CaLaCuGe3 (space group Fmmm, No. 69) by r2SCAN => volume per atom 22.0 Å^3/atom